First-principles data

| crystal | space group | case | method | total magnetic moment change ΔM upon vacancy formation [μB] |
|---|---|---|---|---|
| KNa<sub>3</sub>Al<sub>4</sub>Te<sub>6</sub> | C2/m, no. 12 | neutral Al vacancy defect (VAl) | r²SCAN | 0.00 |
| Cs<sub>3</sub>Mo<sub>2</sub>N<sub>5</sub> | I4<sub>1</sub>, no. 80 | neutral N vacancy defect (VN) | r²SCAN | 0.97 |
| LaYCo | Immm, no. 71 | neutral Y vacancy defect (VY) | r²SCAN | 3.49 |
| Sc<sub>3</sub>InO<sub>6</sub> | Ia-3, no. 206 | neutral O vacancy defect (VO) | HSE06 | 0.00 |